Simulation summary

1. BH₂Br* → BH₂* + Br* on Mo(321): rev-vdW-DF2 transition-state B–Br bond length for the bond being broken 2.42 Å, imaginary frequency of the transition state (magnitude, rigid slab) 94 cm^-1, Bader charge on the adsorbate in the transition state (net) -0.95 e, ΔZPE‡ (forward) -0.02 eV
2. Co at the Σ9 (111)/(-1-15)[1-10] asymmetric tilt grain boundary in fcc Cu, one solute atom per 1.00 nm²: r²SCAN (remark: this method missed its lab check) energy change on moving the solute from a substitutional site in bulk Cu to the most stable segregation site -0.01 eV
3. alpha-gallia in R3̄c, Gd-for-Ga substitution (Gd_Ga): HSE06 lowest stable charge state 0.00 e
4. Rh₃Bi₂S₂ in C2/m, r2SCAN-relaxed structure, c < b < a: HSE06 + Boltzmann transport with a constant mean free path (remark: the same calculation in r2SCAN missed its lab check; a component's sign depends on the scattering that is assumed; so anisotropic that a polycrystal's value can lie far from the mean) ordinary ⟨RH⟩ (295 K, B → 0, orientation average) -0.838 ×10⁻¹⁰ m³/C